Computed values

[r²SCAN on r²SCAN+rVV10 geometries] Si(111), with one CH3 on each top Si atom, F atom (bonded to C of the surface) of reacted ClF3 (split into ClF (with no bond to the surface), CH3F (with CH3 from the slab, with no bond to the surface) and F (on Si)), coverage 0.87 per nm² (remark: other products may be lower): Bader charge of F (ground state) = -0.65 e
[r²SCAN on r²SCAN+rVV10 geometries] clean (110) surface of tantalum, F atom (in F4W; bonded to W, and to Ta of the surface; one of 3 alike) of reacted WF6 (split into F4W (on Ta) and 2 × F (on Ta)), coverage 0.81 × 10¹⁴ cm⁻² (remark: other products may be lower): Bader charge of F (ground state) = -0.72 e, Bader charge of F (with the core hole, counting its charge) = -0.05 e, adsorbate's gain of Bader electrons with the core hole (which overstates the charge transfer) = 0.65
[r²SCAN] 2H-MoS2 in P63/mmc, pair made of substitutional fluorine on the sulfur site and substitutional titanium on the molybdenum site, 2H polytype, at the measured lattice, charge -1, atom: F with 1 Ti at 2.17 Å, 2 Mo at 2.20 Å and 1 S at 2.77 Å, part of the defect: Bader charge of F (ground state) = -0.73 e
[r²SCAN on r²SCAN+rVV10 geometries] bare anatase TiO2(101), F atom (bonded to C, and to Ti of the surface; one of 2 alike) of intact adsorbed hexafluorobutadiene, coverage 0.86 per nm² (remark: at best metastable, as a reacted form is lower): Bader charge of F (ground state) = -0.67 e, Bader charge of F (with the core hole, counting its charge) = 0.03 e, adsorbate's gain of Bader electrons with the core hole (which overstates the charge transfer) = 0.08
[r²SCAN] Rh in Fm-3m, off-center F_Rh defect, supercell size: 108 sites: Bader charge of F = -0.68 e, shortest F-Rh distance = 2.31 Å, displacement of F off the lattice site = 0.52 Å, coordination number of F = 3, relaxation volume = -1.0 Å³, lowest principal value of the elastic dipole tensor = -3.1 eV
[r²SCAN on r²SCAN+rVV10 geometries] (OH + H)/Si0.5Ge0.5(100) (Si–OH and Ge–H on each dimer, alternate sides of the row), F atom (bonded to Si of the surface; F-surface Si 1.59 Å) of reacted ClF3 (split into Cl (on Si) and 3 × F (on Si)), coverage 0.82 × 10¹⁴ cm⁻² (remark: one random arrangement of the alloy; other products may be lower): Bader charge of F (ground state) = -0.85 e, Bader charge of F (with the core hole, counting its charge) = -0.04 e, adsorbate's gain of Bader electrons with the core hole (which overstates the charge transfer) = 0.15
[r²SCAN] 4H-SiC in P63mc, pair made of substitutional scandium on the silicon site and fluorine in an interstitial position, 4H polytype, charge 0, on the C site with 4 Si at 1.89 Å and the Si site with 4 C at 1.88 to 1.89 Å, atom: F with 1 C at 1.43 Å and 1 Sc at 1.87 Å, part of the defect: Bader charge of F (ground state) = -0.72 e
[r²SCAN on r²SCAN+rVV10 geometries] zinc-blende ZnS(110) at one H2S per top Zn, of which 1/3 have split into SH and H, F atom (in F5W; bonded to W; F-W 1.86 Å; one of 4 alike) of the adsorbed product of the step S-H* + WF6 → S-WF5* + HF, coverage 0.82 × 10¹⁴ cm⁻² (remark: the surface is metastable, as it has a lower form; the product may have lower forms): Bader charge of F (ground state) = -0.61 e, range of the initial-state F 1s shifts over the like atoms (highest less lowest) = 0.22 eV
[r²SCAN] zircon-type ZrSiO4, pair made of substitutional fluorine on the oxygen site and the oxygen vacancy, charge +3, atom: F with 2 Zr at 2.11 to 2.22 Å and 2 O at 2.43 to 2.54 Å, part of the defect: Bader charge of F (ground state) = -0.76 e
[r²SCAN on r²SCAN+rVV10 geometries] hydroxyl-covered (0001) face of alpha-Al2O3 bearing 15.3 bridged OH groups per square nanometre, F atom (in a molecule with no bond to the surface; bonded to Cl; accepting 2 H bonds from O; one of 2 alike) of intact adsorbed ClF3, coverage 0.73 × 10¹⁴ cm⁻²: Bader charge of F (ground state) = -0.53 e, range of the initial-state F 1s shifts over the like atoms (highest less lowest) = 0.11 eV
[r²SCAN on r²SCAN+rVV10 geometries] HfO2 (amorphous, 6.7 surface F per nm²), surface F atom (bonded to 2 Hf; 1.6 Å below the adsorbate-free surface's top heavy atom) beside intact adsorbed WF6, coverage 0.84 × 10¹⁴ cm⁻² (remark: one small patch, and a learned potential made the glass; the surface is metastable, as it has a lower form; a bond of the surface opens): Bader charge of F (ground state) = -0.75 e, Bader charge of F (with the core hole, counting its charge) = 0.00 e
[r²SCAN on r²SCAN+rVV10 geometries] Ge(100)-(2×1) with every dimer capped by one SH and one H, the SH groups aligned on one side of the row, F atom (in F5W; bonded to W; F-W 1.89 Å) of the adsorbed product of the step S-H* + WF6 → S-WF5* + HF, coverage 0.78 × 10¹⁴ cm⁻² (remark: the product may have lower forms): Bader charge of F (ground state) = -0.61 e
[r²SCAN] excess fluorine atom in a-W2C, in one cell, at the highest saddle of the easiest endless path, with nearby atoms W 2.13, W 2.18, W 2.24, C 2.26, C 2.40, W 2.48, W 2.65, W 2.72 Å away (remark: a learned potential made the glass): Bader charge of F = -0.81 e, rough partial volume of F = 9.0 Å³, largest displacement of a host atom (one of W) = 0.28 Å
[r²SCAN on r²SCAN+rVV10 geometries] clean hexagonal La2O3(0001), F atom (bonded to 3 La of the surface) of reacted F2 (split into 2 × F (on La)), coverage 0.83 × 10¹⁴ cm⁻² (remark: other products may be lower; a little less sure, as it converged slowly): Bader charge of F (with the core hole, counting its charge) = -0.03 e, adsorbate's gain of Bader electrons with the core hole (which overstates the charge transfer) = 0.22
[r²SCAN] molybdenum carbide (Mo2C) in Pbcn, F_i diffusion, F surrounded by 4 Mo and 3 C at the rate-determining saddle point for three-dimensional diffusion: Bader charge of F = -0.78 e, Bader volume of F = 7.6 Å³